GeSi5 [P-3m1, No. 164], antimony-on-germanium substitution (Sb_Ge), 1 in 6 / DFT (PBEsol) (remark: doubtful: it includes the strain energy of another functional's geometry) / substitution energy 1.02 eV
δ-MoN [P63mc], Nb substituting for Mo (site 1 of 2), 1 in 16 / DFT (PBEsol) / substitution energy -1.19 eV